Computed values

Q: What does r2SCAN+U give for Cr₃V₁₆O₂₀ (C2/m, monoclinic)?
A: The largest atomic magnetic moment is 3.04 μ_B, the μ_0M_s is 0.06 T and the energy gain of the FM state over the most stable alternative spin configuration is -232 meV per magnetic atom.

Task: estimate the r²SCAN result for Mn₂Ni₃Si (P6₃/mmc, hexagonal).
Answer: net magnetization 0.00 μB per atom

Task: estimate the r2SCANh result for LiBaTaSe4 (P2/m).
Answer: formation energy -1.35 eV atom⁻¹

Task: estimate the a fit to the RPA's screening (on r2SCAN's bands) result for elpasolite Cs₂NaBiBr₆.
Answer: reciprocal screening length 1.14 Å⁻¹

Q: What does r2SCAN+rVV10 give for TlInSb₂O₈ (C2, monoclinic)?
A: The net magnetization is 0.00 μB per atom.

Task: estimate the r2SCAN+rVV10 result for SrPdCl₆ (C2/c, monoclinic).
Answer: calculated density 3.43 g/cc, signed distance to the hull of all other phases (positive above) -37 meV per atom and atomisation energy per atom 3.27 eV atom⁻¹

Q: What does PBE give for KReCl₆ (P4₂/m, tetragonal)?
A: The formation energy is -0.99 eV atom⁻¹.

Q: What does r2SCAN+rVV10 give for BiGaO₃ (R3c, rhombohedral)?
A: The calculated density is 9.05 g/cc, the signed distance to the hull of all other phases (positive above) is 27 meV per atom and the atomisation energy per atom is 4.52 eV atom⁻¹.

Q: What does rev-vdW-DF2 give for Li₂B₂O₃F₂ (P321, trigonal)?
A: The net magnetization is 0.00 μB per atom.

Experiment gives Au2P3 (C2/m) a formation enthalpy of -97.5 kJ/mol (298 K, relative to white phosphorus).
Task: estimate the r²SCAN result for Au2P3 (C2/m).
Answer: formation energy -0.17 eV atom⁻¹

Q: What does r²SCAN give for NaGeP (P2₁3, cubic)?
A: The calculated density is 3.26 g/cc, the signed distance to the hull of all other phases (positive above) is 165 meV per atom and the atomisation energy per atom is 2.98 eV atom⁻¹.

Q: What does HSE06 give for LiAlGeO₄ (Imma, orthorhombic)?
A: The calculated E_gap is 5.94 eV.